optB88-vdW on rev-vdW-DF2 geometries run on HfO₂(1̄11) (monoclinic, clean surface), ordered monolayer of the thiol C12H23F3S (R-SH → RS* + H*, R = 12,12,12-trifluorododecyl, H* on a surface anion), molecules packed at 4.58 per nm², 2 to a cell (remark: not checked against measurements; protons moved, so the layer isn't quite the equation's product) finished: energy of reaction per attached molecule starting from the unfunctionalised substrate and the gas (negative if downhill) = -2.37 eV
rev-vdW-DF2 run on otherwise H-covered 3C-SiC(001)-2×1, band of the C-C stretch of CH bonded to C and Si (one mode per cell) at the reacting site after the step C2H2(g) → C2H2* (at the two atoms of one dimer (bare Si and bare Si)), simulation cell of 1.5 nm² (remark: not checked against measurements; the product may have lower forms) finished: infrared intensity per cell for polarization perpendicular to the surface = 0.1 km/mol
PBE0-D3(BJ)/SMD//B3LYP-D4 run on aqueous cleavage of the Hf-N bond of Hf(NH2)3-NHHf(NH2)3 (a cluster model of a nitrogen-rich nitride of Hf) by H3PO4, 1 M etchant, 3 more waters treated explicitly, bond from the metal to the incoming group forms first (remark: this method missed its lab check; includes the metal's uptake of water; the metal may hold too few waters; forms with a further bridge, which can be much lower, were left out) finished: free energy of the pre-reaction complex with respect to the isolated reactants at 25 °C = -440.2 kJ/mol, activation free energy from the separated reactants to the first transition state (Hf–O bond formation) at 25 °C = -434.0 kJ/mol, relative Gibbs energy of intermediate 1 (bond intact, new group other than H2O on the metal center, 25 °C, separated reactants = 0) = -540.4 kJ/mol, Gibbs energy ΔG of transition state 2 (transfer of hydrogen) relative to the infinitely separated reactants at 25 °C = -501.0 kJ/mol, Gibbs energy of the 2nd intermediate with respect to the infinitely separated reactants at 25 °C (bond retained, new group other than water coordinated to the metal) = -533.8 kJ/mol, Gibbs free energy of TS3 (Hf-O bond formation) relative to the separated reactants at 25 °C = -514.4 kJ/mol
ωB97M-V//ωB97X-D3(BJ) run on dissociative ionization of gaseous ScCl₂(NCO) by electron impact to give ScCl₂ + NCO⁺ + 2 e⁻ (remark: not checked against measurements; unsure, as CCSD(T) disagrees) finished: thermodynamic threshold (T = 0 K) = 16.80 eV